First-principles data

crystal  symmetry  system  experiment  method  remark  depth of the valence band maximum below the vacuum level in semilocal DFT [eV]  electron affinity (semilocal DFT) [eV]
Dy3SbO3(100) surface  #12  atoms: as cut  -  r2SCAN+rVV10  4f levels left out  2.73  2.04
Sc2TeSe2(013) surface  #70  atoms: as cut  -  r2SCAN+rVV10  -  4.20  4.07
Cu2ZnGeTe2S2  C2  (100) surface  -  r2SCAN+rVV10  -  4.58  4.32
ordered As2Te0.75S2.25(001) surface  #2  -  -  r2SCAN+rVV10  -  5.16  4.53
Ag2SiSe2S  Cmc21  (100) surface  -  r2SCAN+rVV10  -  5.49  4.35
Bi2Se2S  R-3m  (0001) surface, against: InP  -  r2SCAN+rVV10  -  5.59  5.15
bismuth vanadium tetraoxide(010) surface  #60  against: water  -  r²SCAN  -  7.64  4.85
BaNbO2N(201) surface  #123  atoms: as cut  -  r2SCAN+rVV10  -  3.28  3.07
zinc monoarsenide(001) surface  #61  against: GaAs  -  r2SCAN+rVV10  about 0.4 eV less on a face of like energy  4.69  4.09
MgGa2SiN4(110) surface  #31  -  -  r²SCAN  about 0.7 eV more on a face of like energy  5.51  1.92
Zn2BeO3(100) surface  #36  -  -  r2SCAN+rVV10  from the mean of two faces 0.3 eV apart; about 0.6 eV less on a face of like energy  6.80  4.17
Cs2Zn3SnP4(001) surface  #72  against: CdTe  -  r2SCAN+rVV10  -  1.68  1.21
Pr(CN2)F  Cmcm  (010) surface, atoms: as cut  -  r2SCAN+rVV10  4f levels left out  7.77  4.58
SrY2Si3O10  P-1  (100) surface  -  r2SCAN+rVV10  -  7.99  2.28
La2ZrO5  Pnma  (210) surface  -  r2SCAN+rVV10  -  6.13  1.64
Cs2BaP2O7(100) surface  #14  atoms: as cut  -  r2SCAN+rVV10  -  5.21  -0.26
Bi2SeS2(11-20) surface  #166  -  -  r2SCAN+rVV10  -  5.28  4.22
Ba2Ta2O7(010) surface  #63  atoms: as cut  -  r2SCAN+rVV10  -  5.83  2.44
CuNb3O8(010) surface  #12  -  -  r2SCAN+rVV10  -  6.46  5.63
Zn3BeS4(110) surface  #215  -  -  r2SCAN+rVV10  -  6.44  3.05
Cd2ZnO3(100) surface  #44  atoms: as cut  -  r2SCAN+rVV10  -  5.37  5.19
Hf3SnO8(001) surface  #3  against: SiC  -  r²SCAN  -  7.57  3.15
Zn4TeSe2S(102) surface  #82  against: TiO2  -  r2SCAN+rVV10  -  5.80  3.95
NaCl-type rubidium bromide(100) surface  -  -  -  r2SCAN+rVV10  -  6.16  1.30
Cs2Ag2ZrTe4(010) surface  #21  -  -  r2SCAN+D3  -  2.46  0.82
SiTeS(100) surface  #14  -  -  r2SCAN+rVV10  -  5.75  3.60
Ba2SrTi2O7  I4/mmm  (001) surface  -  r2SCAN+rVV10  -  3.37  1.00
Pb4(CO3)Br6·H2O  P21/m  (012) surface  -  r2SCAN+rVV10  -  6.31  2.94
LiHgAsO4(100) surface  #62  against: GaAs  -  r2SCAN+rVV10  -  6.67  5.29
m-zirconium(IV) oxide(11-1) surface  -  -  ZrO2 (phase not stated): electron affinity = 2.4 eV  r²SCAN  -  7.12  2.96
CaNb2O6  Pmma  (100) surface  -  r²SCAN  -  5.97  3.26
Sr3Er2O5Br2(001) surface  #139  atoms: as cut  -  r²SCAN  4f levels left out  6.34  2.27